DFT results

tetragonal ZrTiPd (P4/nmm) was studied in BEEF-vdW, where its formation energy equals -0.4 eV per atom.

Within r2SCAN meta-GGA, a titanium atom occupying a silicon lattice site in hexagonal Co3Si (P6_3/mmc) (site fraction 1/6) is found to have a lattice constant a of 4.918 Å, a lattice constant c of 3.932 Å, a mean distance from the doped site to its 12 nearest neighbours of 2.477 Å and a change in volume per atom of 1.653 %.

Within HLE17, cubic VIrAl2(110) (Fm-3m) (t_film = 6.4 Å) (remark: doubtful) is found to have a work function of 5.1 eV.

Hf substituting for Y in YPtP (P-6m2) (1 in 12) was studied in SevenNet-0 (machine-learned potential), where its substitution energy equals 0.9 eV.

hexagonal Ti2Co3Ge (P6_3/mmc) was studied in DFT (PBEsol), where its density of states within about 0.4 eV of the Fermi level equals 1.157 states/eV per atom.

Within HSE12s, a (11-20) slab of rhombohedral GaSb (gallium(III) antimonide) (R-3m) (t_film = 8.7 Å) is found to have an electron affinity of 4.1 eV. Experimentally, GaSb (zinc blende, F-43m) has an electron affinity of 4.06 eV.

Within HSE06 hybrid DFT, a zinc atom occupying a silver lattice site in tetragonal Hf2AgCu (P4mm) (site fraction 1/8) is found to have a density of states within about 0.4 eV of the Fermi level of 0.408 states/eV per atom.

A neutral zirconium vacancy (5-fold site) in tetragonal Zr2Sb (I4/mmm) (30-atom supercell) was studied in r2SCAN meta-GGA, where its density of states within about 0.4 eV of the Fermi level equals 0.682 states/eV per atom.

Within DFT (PBEsol), the neutral nitrogen interstitial in monoclinic Y6BiSe5 (C2/m) (pure-element reservoirs, 36-atom supercell) is found to have a formation energy of -1.3 eV.

Within DFT-LDA, InFeIr2O7 (Imma) (remark: not the ground state) is found to have a magnetic moment of 0.3 μB per atom.

Within HSE03, orthorhombic CaMg5Pt6 (Cmmm) is found to have a density of states within about 0.4 eV of the Fermi level of 0.201 states/eV per atom.

An indium atom occupying a selenium lattice site (site 1 of 2) in triclinic SeS2 (selenium disulphide) (P1) (site fraction 1/12) was studied in HSE06+D3(BJ), where its calculated widest gap near the Fermi level equals 0.890 eV, its calculated gap between filled and empty levels equals 0.634 eV and its largest spin moment on one atom equals 0.196 μB.

monoclinic In2ZrCl6(001) (C2/m) (t_film = 22.9 Å) was studied in r2SCAN meta-GGA, where its ionization energy equals 6.9 eV.

orthorhombic In4GaP4Sb(010) (Imm2) (t_film = 4.2 Å) was studied in TM, where its electron affinity equals 3.9 eV.

orthorhombic Rb2PdCl3I(110) (Amm2) (t_film = 6.2 Å) was studied in PET-OMat-S (machine-learned potential), where its surface energy equals 0.1 J/m².

A platinum atom occupying a rhodium lattice site (site 3 of 3) in trigonal Ru5Rh3Co4 (P3m1) (Pt doping level: 11.1%) was studied in DFT (PBEsol), where its density of states within about 0.4 eV of the Fermi level equals 1.078 states/eV per atom, its spin polarisation near the Fermi level equals -9.78 %, its net spin moment of the cell equals 17.8 μB and its largest spin moment on one atom equals 1.747 μB.